According to BLYP, SnPd6Sr2 (C2/m) has a calculated band gap of 0.0 eV.
At the sX-LDA level, the PtPS (001) surface (P213) (thickness t = 5.8 Å) shows a calculated band gap of 0.0 eV.
At the HISS level, In2Pt4LaCa (P-6m2) shows a calculated band gap of 0.0 eV.
At the HSE06 level, the Ag2Ca3 (100) surface (P4/mbm) (thickness t = 12.0 Å) shows a calculated band gap of 0.0 eV.